{"compound": "third transition state in the aqueous cleavage of the Hf-O bond of Hf(OH)3-OZr(OH)3 (a cluster model of doped or mixed HfO2) by H3PO4", "system": "3 further explicit waters, etchant at 1 mol/L, a path on which the metal first binds the new group; at this point: Hf-O forms", "method": "ωB97M-V/SMD//B3LYP-D4", "Hf–O(leaving group) Wiberg bond index": 0.50, "partial charge on the central Hf from IAO population analysis [e]": 1.76, "IAO charge on the leaving O [e]": -0.82, "Hf-O Wiberg bond order (forming bond)": 0.09}
{"compound": "the transition state in the aqueous cleavage of the Hf-O bond of Hf(OH)3-OAl(OH)2(H2O) (a cluster model of doped or mixed HfO2) by water", "system": "3 further explicit waters, in pure water, hydrolysis; at this point: Hf-O breaks", "method": "ωB97M-V/SMD//B3LYP-D4", "Hf–O(leaving group) Wiberg bond index": 0.05, "partial charge on the central Hf from IAO population analysis [e]": 1.82, "IAO charge on the leaving O [e]": -0.93}
{"compound": "first transition state in the aqueous cleavage of the Hf-O bond of Hf(OH)3-OHf(OH)3 (a cluster model of HfO2) by two HF", "system": "3 further explicit waters, etchant at 1 mol/L, its parts already together, a path on which the metal first binds the new group; at this point: Hf-F forms and H transfer", "method": "ωB97M-V/SMD//B3LYP-D4", "Hf–O(leaving group) Wiberg bond index": 0.50, "partial charge on the central Hf from IAO population analysis [e]": 1.80, "IAO charge on the leaving O [e]": -0.81, "Hf-F Wiberg bond order (forming bond)": 0.05}
{"compound": "third transition state in the aqueous cleavage of the Hf-O bond of Hf(OH)3-OZr(OH)3 (a cluster model of doped or mixed HfO2) by HF2⁻", "system": "3 further explicit waters, etchant at 1 mol/L, a path on which the metal first binds the new group; at this point: 2 H transfers", "method": "ωB97M-V/SMD//B3LYP-D4", "Hf–O(leaving group) Wiberg bond index": 0.53, "partial charge on the central Hf from IAO population analysis [e]": 1.79, "IAO charge on the leaving O [e]": -0.85}
{"compound": "second transition state in the aqueous cleavage of the Hf-O bond of HfF3-OSi(OH)3 (a cluster model of a silicate of Hf) by HF2⁻", "system": "3 further explicit waters, etchant at 1 mol/L, a path on which the metal first binds the new group; at this point: H transfer", "method": "ωB97M-V/SMD//B3LYP-D4", "Hf–O(leaving group) Wiberg bond index": 0.43, "partial charge on the central Hf from IAO population analysis [e]": 1.88, "IAO charge on the leaving O [e]": -0.92}
{"compound": "third intermediate in the aqueous cleavage of the Hf-O bond of Hf(OH)2F-OHf(OH)3 (a cluster model of HfO2) by H2O2 (keeping its O-O bond)", "system": "3 further explicit waters, etchant at 1 mol/L, a path on which the metal first binds the new group; at this point: with the bond whole and a new group other than water on the metal", "method": "ωB97M-V/SMD//B3LYP-D4", "Hf–O(leaving group) Wiberg bond index": 0.28, "partial charge on the central Hf from IAO population analysis [e]": 1.83, "IAO charge on the leaving O [e]": -0.68}
{"compound": "the first intermediate in the aqueous cleavage of the Hf-O bond of Hf(OH)3-OHf(OH)3 (a cluster model of HfO2) by NH2OH (by its O)", "system": "3 further explicit waters, etchant at 1 mol/L, a path on which the metal first binds the new group; at this point: with the bond whole and a new group other than water on the metal", "method": "ωB97M-V/SMD//B3LYP-D4", "Hf–O(leaving group) Wiberg bond index": 0.71, "partial charge on the central Hf from IAO population analysis [e]": 1.66, "IAO charge on the leaving O [e]": -0.88}
{"compound": "transition state in the aqueous cleavage of the Hf-O bond of Hf(OH)3-OHf(OH)3 (a cluster model of HfO2) by acid hydrolysis with H3O⁺", "system": "1 further explicit water, etchant at 1 mol/L, hydrolysis; at this point: Hf-O breaks", "method": "ωB97M-V/SMD//B3LYP-D4", "Hf–O(leaving group) Wiberg bond index": 0.08, "partial charge on the central Hf from IAO population analysis [e]": 1.79, "IAO charge on the leaving O [e]": -0.85}
{"compound": "transition state 2 of the Hf(OH)3-OHf(OH)3 + HF2⁻ reaction in aqueous solution (Hf–O scission, cluster model of HfO2)", "system": "1 further explicit water, etchant at 1 mol/L, a path on which the metal first binds the new group; at this point: Hf-F forms", "method": "ωB97M-V/SMD//B3LYP-D4", "Hf–O(leaving group) Wiberg bond index": 0.83, "partial charge on the central Hf from IAO population analysis [e]": 1.79, "IAO charge on the leaving O [e]": -0.88, "Hf-F Wiberg bond order (forming bond)": 0.07}
{"compound": "first transition state in the aqueous cleavage of the Hf-O bond of Hf(OH)3-OSi(OH)3 (a cluster model of a silicate of Hf) by H3PO4", "system": "3 further explicit waters, etchant at 1 mol/L, a path on which the metal first binds the new group; at this point: Hf-O forms", "method": "ωB97M-V/SMD//B3LYP-D4", "Hf–O(leaving group) Wiberg bond index": 0.79, "partial charge on the central Hf from IAO population analysis [e]": 1.82, "IAO charge on the leaving O [e]": -0.94, "Hf-O Wiberg bond order (forming bond)": 0.06}
{"compound": "the first transition state in the aqueous cleavage of the Hf-O bond of Hf(OH)3-OAl(OH)2(H2O) (a cluster model of doped or mixed HfO2) by HF2⁻", "system": "3 further explicit waters, etchant at 1 mol/L, a path on which the metal first binds the new group; at this point: Hf-F forms", "method": "ωB97M-V/SMD//B3LYP-D4", "Hf–O(leaving group) Wiberg bond index": 0.45, "partial charge on the central Hf from IAO population analysis [e]": 1.77, "IAO charge on the leaving O [e]": -0.88, "Hf-F Wiberg bond order (forming bond)": 0.09}
{"compound": "first intermediate in the aqueous cleavage of the Hf-O bond of Hf(OH)3-OHf(OH)3 (a cluster model of HfO2) by HO2⁻ (keeping its O-O bond)", "system": "3 further explicit waters, etchant at 1 mol/L, a path on which the metal first binds the new group; at this point: with the bond whole and a new group other than water on the metal", "method": "ωB97M-V/SMD//B3LYP-D4", "Hf–O(leaving group) Wiberg bond index": 0.45, "partial charge on the central Hf from IAO population analysis [e]": 1.71, "IAO charge on the leaving O [e]": -0.82}
{"compound": "the second transition state in the aqueous cleavage of the Hf-O bond of Hf(OH)3-OTi(OH)3 (a cluster model of doped or mixed HfO2) by HCl", "system": "3 further explicit waters, etchant at 1 mol/L, its parts already together, a path on which the metal first binds the new group; at this point: H transfer", "method": "ωB97M-V/SMD//B3LYP-D4", "Hf–O(leaving group) Wiberg bond index": 0.45, "partial charge on the central Hf from IAO population analysis [e]": 1.62, "IAO charge on the leaving O [e]": -0.78}
{"compound": "third transition state in the aqueous cleavage of the Hf-O bond of HfF3-OSi(OH)3 (a cluster model of a silicate of Hf) by H2O2 (keeping its O-O bond)", "system": "3 further explicit waters, etchant at 1 mol/L, a path on which the metal first binds the new group; at this point: Hf-O breaks", "method": "ωB97M-V/SMD//B3LYP-D4", "Hf–O(leaving group) Wiberg bond index": 0.06, "partial charge on the central Hf from IAO population analysis [e]": 1.92, "IAO charge on the leaving O [e]": -0.91}
{"compound": "the first transition state in the aqueous cleavage of the Hf-O bond of Hf(OH)3-OAl(OH)2(H2O) (a cluster model of doped or mixed HfO2) by F⁻", "system": "3 further explicit waters, etchant at 1 mol/L, a path on which the metal first binds the new group; at this point: Hf-F forms", "method": "ωB97M-V/SMD//B3LYP-D4", "Hf–O(leaving group) Wiberg bond index": 0.42, "partial charge on the central Hf from IAO population analysis [e]": 1.73, "IAO charge on the leaving O [e]": -0.89, "Hf-F Wiberg bond order (forming bond)": 0.10}
{"compound": "third transition state of the Hf-O bond rupture mechanism in the wet etching of HfO2 by aqueous H2PO4⁻ (cluster model Hf(OH)3-OHf(OH)3)", "system": "3 further explicit waters, etchant at 1 mol/L, a path on which the metal first binds the new group; at this point: 2 H transfers", "method": "ωB97M-V/SMD//B3LYP-D4", "Hf–O(leaving group) Wiberg bond index": 0.56, "partial charge on the central Hf from IAO population analysis [e]": 1.68, "IAO charge on the leaving O [e]": -0.87}
{"compound": "fourth intermediate in the aqueous cleavage of the Hf-O bond of Hf(OH)3-OZr(OH)3 (a cluster model of doped or mixed HfO2) by H2O2 (keeping its O-O bond)", "system": "3 further explicit waters, etchant at 1 mol/L, a path on which the metal first binds the new group; at this point: with the bond whole and a new group other than water on the metal", "method": "ωB97M-V/SMD//B3LYP-D4", "Hf–O(leaving group) Wiberg bond index": 0.21, "partial charge on the central Hf from IAO population analysis [e]": 1.68, "IAO charge on the leaving O [e]": -0.68}
{"compound": "second transition state in the aqueous cleavage of the Hf-O bond of Hf(OH)3-OAl(OH)2(H2O) (a cluster model of doped or mixed HfO2) by HF2⁻", "system": "3 further explicit waters, etchant at 1 mol/L, a path on which the metal first binds the new group; at this point: Hf-F forms", "method": "ωB97M-V/SMD//B3LYP-D4", "Hf–O(leaving group) Wiberg bond index": 0.54, "partial charge on the central Hf from IAO population analysis [e]": 1.86, "IAO charge on the leaving O [e]": -0.88, "Hf-F Wiberg bond order (forming bond)": 0.08}
{"compound": "first transition state in the aqueous cleavage of the Hf-O bond of HfF3-OSi(OH)3 (a cluster model of a silicate of Hf) by HF", "system": "3 further explicit waters, etchant at 1 mol/L, a path on which the metal first binds the new group; at this point: Hf-F forms", "method": "ωB97M-V/SMD//B3LYP-D4", "Hf–O(leaving group) Wiberg bond index": 0.70, "partial charge on the central Hf from IAO population analysis [e]": 1.85, "IAO charge on the leaving O [e]": -0.99, "Hf-F Wiberg bond order (forming bond)": 0.10}
{"compound": "second transition state in the aqueous cleavage of the Hf-O bond of Hf(OH)3-OAl(OH)2(H2O) (a cluster model of doped or mixed HfO2) by HF", "system": "3 further explicit waters, etchant at 1 mol/L, a path on which the metal first binds the new group; at this point: Hf-O breaks", "method": "ωB97M-V/SMD//B3LYP-D4", "Hf–O(leaving group) Wiberg bond index": 0.10, "partial charge on the central Hf from IAO population analysis [e]": 1.80, "IAO charge on the leaving O [e]": -0.91}
{"compound": "first intermediate in the aqueous cleavage of the Hf-O bond of Hf(OH)3-OZr(OH)3 (a cluster model of doped or mixed HfO2) by H3PO4", "system": "3 further explicit waters, etchant at 1 mol/L, a path on which the metal first binds the new group; at this point: with the bond whole and a new group other than water on the metal", "method": "ωB97M-V/SMD//B3LYP-D4", "Hf–O(leaving group) Wiberg bond index": 0.76, "partial charge on the central Hf from IAO population analysis [e]": 1.69, "IAO charge on the leaving O [e]": -0.81}
{"compound": "the intermediate in the aqueous cleavage of the Hf-O bond of Hf(OH)3-OY(OH)2(H2O) (a cluster model of doped or mixed HfO2) by HCl", "system": "3 further explicit waters, etchant at 1 mol/L, its parts already together, a path on which the metal first binds the new group; at this point: with the bond whole and a new group other than water on the metal", "method": "ωB97M-V/SMD//B3LYP-D4", "Hf–O(leaving group) Wiberg bond index": 0.48, "partial charge on the central Hf from IAO population analysis [e]": 1.62, "IAO charge on the leaving O [e]": -0.82, "Wiberg bond index (WBI) for the new Hf-Cl bond": 0.49}
{"compound": "the second transition state in the aqueous cleavage of the Hf-O bond of Hf(OH)3-OZr(OH)3 (a cluster model of doped or mixed HfO2) by HF2⁻", "system": "3 further explicit waters, etchant at 1 mol/L, a path on which the metal first binds the new group; at this point: Hf-F forms and H transfer", "method": "ωB97M-V/SMD//B3LYP-D4", "Hf–O(leaving group) Wiberg bond index": 0.87, "partial charge on the central Hf from IAO population analysis [e]": 1.79, "IAO charge on the leaving O [e]": -0.85, "Hf-F Wiberg bond order (forming bond)": 0.05}
{"compound": "third transition state in the aqueous cleavage of the Hf-O bond of Hf(OH)3-OSi(OH)3 (a cluster model of a silicate of Hf) by HF2⁻", "system": "3 further explicit waters, etchant at 1 mol/L, a path on which the metal first binds the new group; at this point: 2 H transfers", "method": "ωB97M-V/SMD//B3LYP-D4", "Hf–O(leaving group) Wiberg bond index": 0.40, "partial charge on the central Hf from IAO population analysis [e]": 1.78, "IAO charge on the leaving O [e]": -0.94}
{"compound": "second transition state in the aqueous cleavage of the Hf-O bond of Hf(OH)3-OSi(OH)3 (a cluster model of a silicate of Hf) by H3PO4", "system": "3 further explicit waters, etchant at 1 mol/L, a path on which the metal first binds the new group; at this point: H transfer", "method": "ωB97M-V/SMD//B3LYP-D4", "Hf–O(leaving group) Wiberg bond index": 0.40, "partial charge on the central Hf from IAO population analysis [e]": 1.74, "IAO charge on the leaving O [e]": -0.93}
{"compound": "first intermediate in the aqueous cleavage of the Hf-O bond of Hf(OH)3-OHf(OH)3 (a cluster model of HfO2) by two HF", "system": "3 further explicit waters, etchant at 1 mol/L, its parts already together, a path on which the metal first binds the new group; at this point: with the bond whole and a new group other than water on the metal", "method": "ωB97M-V/SMD//B3LYP-D4", "Hf–O(leaving group) Wiberg bond index": 0.42, "partial charge on the central Hf from IAO population analysis [e]": 1.77, "IAO charge on the leaving O [e]": -0.81, "Wiberg bond index (WBI) for the new Hf-F bond": 0.62}
{"compound": "the transition state in the aqueous cleavage of the Hf-O bond of Hf(OH)3-OSi(OH)3 (a cluster model of a silicate of Hf) by water", "system": "3 further explicit waters, in pure water, hydrolysis; at this point: Hf-O breaks", "method": "ωB97M-V/SMD//B3LYP-D4", "Hf–O(leaving group) Wiberg bond index": 0.06, "partial charge on the central Hf from IAO population analysis [e]": 1.80, "IAO charge on the leaving O [e]": -0.89}
{"compound": "fourth transition state in the aqueous cleavage of the Hf-O bond of Hf(OH)3-OHf(OH)3 (a cluster model of HfO2) by HF2⁻", "system": "2 further explicit waters, etchant at 1 mol/L, a path on which the metal first binds the new group; at this point: Hf-O breaks", "method": "ωB97M-V/SMD//B3LYP-D4", "Hf–O(leaving group) Wiberg bond index": 0.05, "partial charge on the central Hf from IAO population analysis [e]": 1.85, "IAO charge on the leaving O [e]": -0.90}